Computed values

According to r2SCAN meta-GGA, high-temperature Ir2LaSi2 has a formation energy per atom of -1.10 eV atom⁻¹.

At the r2SCAN meta-GGA level, Pd4YGe2 (P42/mnm) shows a ρλ along the worst axis of 19.5 ×10⁻¹⁶ Ω m².

According to r2SCAN meta-GGA, SnV3 (Cmcm) has a vanadium 3d density of states at the Fermi energy per eV per vanadium atom of 0.92, a tin 5s density of states at the Fermi energy per eV per tin atom of 0.006 and a tin 5p density of states at the Fermi energy per eV per tin atom of 0.15.

At the r2SCAN+rVV10 level, tin selenide (I4mm) shows a NN Sn–Se separation of 2.87 Å.

At the r2SCAN meta-GGA level, TaNb14Au (P4/mmm) shows a Drude plasma frequency of 6.14 eV, a square root of the mean-square Fermi velocity of 5.50 ×10⁵ m/s, an electrical resistivity times electron MFP of 7.52 ×10⁻¹⁶ Ω m², a minimum unscreened plasma frequency of 6.11 eV, a max. plasma freq. of 6.20 eV and a figure of merit ρλ along the optimal transport axis of 7.41 ×10⁻¹⁶ Ω m².

According to r2SCAN+rVV10, RbPbP (P3m1) has a theoretical smallest direct gap including spin–orbit coupling (SOC) of 0.66 eV.

At the r2SCAN shifted to the HSE06 gap level, Eu2TeF2 (I4/mmm) shows a n_⊥c (λ = 589 nm) of 2.40 and a refractive index n in the crystallographic c direction at λ = 589 nm of 2.30.

At the r2SCAN+rVV10 shifted to the HSE06 gap level, C17H16F2O2 (P-1) shows a lowest photon energy with direct absorption coefficient α_dir ≥ 1 μm⁻¹ of 4.56 eV, a theoretical onset–gap separation (E_onset − E_gap) of 0.07 eV, a lowest photon energy with direct absorption coefficient α_dir ≥ 10 μm⁻¹ of 4.64 eV, a coefficient of direct absorption for 589 nm light of 0.00 per μm and a η_max of an ideal 0.5 μm thick solar cell (direct transitions only) of 0.0 %.

According to r2SCAN+rVV10, In4MnCdS8 (P-4) has a magnetization M of 0.00 Bohr magnetons per atom.

At the r2SCAN+U shifted to the HSE06 gap level, BaWF7 (P21/m) shows a refractive index along the b axis at 589 nm of 1.62, an index of refraction at 30° to the a-axis for a wavelength of 589 nm of 1.63 and a refractive index at 34° from [001] at a wavelength of 589 nm of 1.66.

At the r2SCAN meta-GGA level, the 121Sb Mössbauer spectrum of AgAlSbS4 (Imma) shows a chemical isomer shift of antimony with respect to InSb of -4.27 mm/s, a quadrupole coupling eQV_zz at the Sb site of 1.11 mm/s, a principal EFG component V_zz at the Sb site of -2.53 ×10²¹ V/m² and an EFG asymmetry parameter η at the Sb site of 0.83.

At the r2SCAN+rVV10 level, Au2AgSiTe4 (I-42m) shows a silver 4d density of states at the Fermi energy per eV per silver atom of 0.21, a gold 5d density of states at the Fermi energy per eV per gold atom of 0.42, a silicon 3p density of states at the Fermi energy per eV per silicon atom of 0.061, a tellurium 5s density of states at the Fermi energy per eV per tellurium atom of 0.008 and a tellurium 5p density of states at the Fermi energy per eV per tellurium atom of 0.87.

At the r2SCAN meta-GGA level, AlFe6Ti5 (Immm) shows a theoretical energy band gap of 0.00 eV.

According to r2SCAN meta-GGA, PdSr2H4 (Pnma) has a rigidity modulus of 29.5 GPa, an elastic modulus (E) of 73.7 GPa, a ν of 0.25, a mass per unit volume of 4.68 g/cc, a bulk modulus of elasticity of 48.9 GPa and an A^U of 0.05.

At the r2SCAN meta-GGA level, YNiGaAl3 (Cmcm) shows a cell volume per atom of 16.9 Å^3/atom.

At the HSE06 hybrid DFT level, weberite GaCuNa2F7 shows a theoretical minimum direct band gap of 4.74 eV.

According to r2SCAN+U, PaPtFeO6 (P-31c) has a hull distance of 135 meV atom⁻¹, a mass per unit volume of 8.91 g/cc and an energy of formation including the spin-orbit interaction of -2.138 eV atom⁻¹.

At the r2SCAN meta-GGA level, the 193Ir nuclear gamma resonance (NGR) spectrum of IrSc2Ge (P21/m) shows an Ir Mössbauer isomer shift with respect to iridium metal of 1.58 mm/s.

According to HSE06 hybrid DFT, Cs3AlH6 (Fm-3m) has a theoretical energy band gap of 3.43 eV.

According to HSE06 hybrid DFT, Zn2CuAsO6 (C2/c) has a theoretical minimum direct band gap of 2.44 eV and a theoretical SOC-corrected band gap of 2.35 eV.

At the r2SCAN meta-GGA level, NiMn2Si (F-43m) shows a J_s of 0.18 T and a spin polarization at the Fermi level of -14 %.

At the r2SCAN meta-GGA level, Sr2MgPd4Sn3 (P-4m2) shows an unscreened Drude plasma frequency ħω_p of 4.56 eV, a lowest principal unscreened plasma frequency of 3.83 eV, a lowest bulk plasmon energy of 11.39 eV, a localised surface plasmon Q factor (−ε_1/ε_2) for 633 nm light of 1.0, a solar absorptance α_s (opaque) of 34 % and a visible light transmittance of a 10 nm film of 48 %.

According to r2SCAN meta-GGA, W4B3 (C2/m) has a CIE L* of 79, an a* value of 4, a yellowness (b*) of 10 and a C* of 10.

At the r2SCAN+U+rVV10 shifted to the HSE06 gap level, Ti2ICl5 (Amm2) shows a theoretical onset–gap separation (E_onset − E_gap) of 0.14 eV, a lowest photon energy with direct absorption coefficient α_dir ≥ 10 μm⁻¹ of 3.33 eV, a coefficient of direct absorption for 589 nm light of 0.00 per μm and a η_max of an ideal 0.5 μm thick solar cell (direct transitions only) of 8.7 %.